Simulation summary

ZnPd4Mn3 in I4/mmm, no. 139, indium-for-zinc substitution (In_Zn), 1 in 4 / DFT (r2SCAN) / N(E) within ~0.4 eV of E_F: 0.309 states/eV per atom / spin polarisation near the Fermi level: 3.43 % / total magnetic moment per cell: 0.271 μB / maximum spin magnetic moment on a single atom: 4.256 μB
GaBi3S3Te2Se in Pm, no. 6 / LAK (remark: doubtful) / CBM effective mass: 0.39 m0
Ir4ScY3 in P4/mmm, no. 123, (110) facet, 11.6 Å film / hybrid DFT (HSE06) / work function Φ: 3.7 eV
GaScSi2O7 in C2, no. 5 / SevenNet-l3i5 (machine-learned potential) (remark: doubtful: the cell and its end members may not have kept one structure) / excess enthalpy over a mechanical mixture of C2/m Sc2Si2O7 and C2/m Ga2Si2O7: 8.690 meV/atom
Sn5AgAu6 in Pm, no. 6, zinc-for-silver substitution (Zn_Ag), 1 in 4 / DFT (r2SCAN) / substitution energy E_sub: -0.4 eV
Sn3InPt2Sr2 in Cm, no. 8, (010) facet, 6.6 Å film / DFT (r2SCAN) / work function Φ: 3.7 eV
Ga3BN2P2 in P3m1, no. 156 / WC / N(E) within ~0.2 eV of E_F: 0.055 states/eV per atom
TeSe in P2_12_12_1, no. 19, (001) facet, 16.8 Å film / DFT (r2SCAN) / CBM depth below vacuum: 4.1 eV
InScSe2 in R-3m, no. 166, (11-20) facet, 3.9 Å film / DFT (r2SCAN) / VBM depth below vacuum: 5.7 eV
ScFeC2 in P4/nmm / DFT (r2SCAN) / net spin moment: 0.5 μ_B/atom
CaRhNiSi2 in I-4m2, neutral Si vacancy, 25-atom cell, from the pure elements / hybrid DFT (HSE06) (remark: doubtful: it includes the strain energy of another functional's geometry) / ΔE_f: 2.5 eV
SnPbTe2 in C2/m, no. 12 / hybrid DFT (HSE06) / calculated energy band gap: 0.5 eV